Computed values

Au6Cu5In (P2/m), (001) surface, 19.9 Å film by HSE06 → calculated electronic band gap 0.00 eV
Hf4S (P2/c, no. 13) by LDA → mean density of states in a window of roughly ±0.2 eV centred on EF 0.576 states/eV per atom
La5Sn3Br (P63/mcm, no. 193), V_Br^0, 36-atom supercell, referenced to the pure elements by PET-OMat-S (machine-learned potential) → defect formation enthalpy ΔHf 3.27 eV
CoGa4Al (I4/mcm, no. 140), V_Co^0, calculated in a cell of 24 atoms by SOGGA11 → mean density of states in a window of roughly ±0.4 eV centred on EF 0.362 states/eV per atom
V8N (P42/mnm), (100) surface, 17.2 Å film by GGA-PBEsol → mean density of states in a window of roughly ±0.2 eV centred on EF 1.051 states/eV per atom
Ni6Cu3Sn2Sb (P-3m1, no. 164), (10-10) surface, thickness t = 3.6 Å by HSE06 (remark: doubtful: it includes the strain energy of another functional's geometry) → surface energy per unit area 1.56 J/m2
GaAlP2 (R-3m), (11-20) surface, 7.7 Å film by HSE06 → electron affinity (EA) 4.07 eV
KRhF6 (R-3m, no. 166) by GGA-PBEsol → cell volume per atom 15.0 Å³/atom
Cu7Al3 (C2/m, no. 12) by HSE06 (remark: doubtful: it includes the strain energy of another functional's geometry) → formation energy per atom -0.19 eV per atom
VRuMo2O10 (P4), neutral O vacancy (next to 2 Ru), 28-atom cell by SOGGA → mean density of states in a window of roughly ±0.4 eV centred on EF 0.333 states/eV per atom, DOS spin polarization near EF 35.97 %, net magnetic moment of the simulation cell (spin only) 2.765 μ_B, largest atomic spin magnetic moment 0.643 μ_B
AlBNP (Pmc21, no. 26), Ge_B, 1 out of 8 by OFR2 (remark: doubtful: it includes the strain energy of another functional's geometry) → substitutional energy 2.17 eV
HfTi2TaN4 (Pmm2, no. 25), Ti_Ta^0, 32-atom supercell, referenced to the pure elements by GGA-PBEsol → defect formation enthalpy ΔHf -1.04 eV
NiGa2O4 (I41/amd, no. 141), Pb_Ga, 1 out of 8 by GGA-PBEsol → mean density of states in a window of roughly ±0.4 eV centred on EF 0.439 states/eV per atom, DOS spin polarization near EF -95.80 %, net magnetic moment of the simulation cell (spin only) 7.04 μ_B, largest atomic spin magnetic moment 1.417 μ_B
BiNbO4 (I41/a), neutral Nb vacancy, 24-atom cell, from the pure elements by r²SCAN → defect formation enthalpy ΔHf 14.48 eV
ScCr2Te4 (C2/m, no. 12) by PBEsol+DMFT → calculated electronic band gap 0.00 eV
TiTaAlN (P-6m2, no. 187), (11-20) surface, thickness t = 7.5 Å by GGA-PBEsol → mean density of states in a window of roughly ±0.2 eV centred on EF 0.721 states/eV per atom
Mg4Ag3Ge (R-3m), (11-20) surface, 4.7 Å film by GGA-PBEsol → workfunction 3.95 eV
BaAgSb, (100) surface slab, thickness t ≈ 7 Å (ordered-cell indices), Au substitution at the outermost Ag sites by GGA-PBEsol → mean density of states in a window of roughly ±0.2 eV centred on EF 0.549 states/eV per atom
TaNbSn (I4mm, no. 107), (100) surface, thickness t = 5.3 Å by r²SCAN+SOC → surface energy per unit area 2.27 J/m2
Pt2CuAl (P4/mmm, no. 123), Mn_Cu, Mn doping level: 12.5% by GGA-PBEsol → cell length a 3.947 Å, cell length c 3.513 Å, average bond length at the dopant site (12 nearest neighbors) 2.705 Å, lattice volume change on a per-atom basis 0.548 %
delafossite copper indium oxide, substitutional Er impurity at the In site, 1 out of 7 by SevenNet-l3i5 (machine-learned potential) → substitutional energy -5.01 eV
Ni6GeTe2 (I4mm, no. 107), (100) surface, thickness t = 3.7 Å by optPBE-vdW → workfunction 4.71 eV
RhCo3 (Pm-3m, no. 221) by HSE06 (remark: doubtful: it includes the strain energy of another functional's geometry) → formation energy per atom -0.19 eV per atom
Au4InP10 (R3m), neutral P vacancy (site 3 of 4), 30-atom cell, from the pure elements by GGA-PBEsol → defect formation enthalpy ΔHf 1.48 eV
monoclinic In2Ge2O7, Fe_In, 1 out of 8 by BLYP → net magnetic moment of the simulation cell (spin only) 5 μ_B, largest atomic spin magnetic moment 3.975 μ_B
IrRhIn2 (P4/mmm, no. 123), Ni_Rh, 1 out of 8 by TM → mean density of states in a window of roughly ±0.4 eV centred on EF 0.452 states/eV per atom
monoclinic ZrO2 (P21/c, no. 14), Na_Zr, 1 out of 8 by r²SCAN+rVV10 → net magnetic moment of the simulation cell (spin only) 3 μ_B, largest atomic spin magnetic moment 0.803 μ_B
Rh3GeBi2 (Cmc21) by GGA-PBEsol → cell volume per atom 18.6 Å³/atom
Hf3Fe8Sn (Cm, no. 8), Mn_Fe (site 2 of 4), 1 out of 24 by GGA-PBEsol → mean density of states in a window of roughly ±0.4 eV centred on EF 0.835 states/eV per atom, DOS spin polarization near EF 0.45 %, net magnetic moment of the simulation cell (spin only) 38.53 μ_B, largest atomic spin magnetic moment 1.825 μ_B
C3NH5Br (P-1, no. 2), 2D form, 1 layer thick by optPBE-vdW → electron affinity (EA) 3.26 eV
Mg2Cd3HgS6 (Cm, no. 8), V_S^0 (next to 3 Cd and 1 Mg), 36-atom supercell, referenced to the pure elements by LDA (remark: doubtful: it includes the strain energy of another functional's geometry) → defect formation enthalpy ΔHf 3.17 eV
Sr6RhGa2 (P-62m, no. 189), (10-10) surface, thickness t = 22.9 Å by HSE06 (remark: doubtful: it includes the strain energy of another functional's geometry) → surface energy per unit area 0.50 J/m2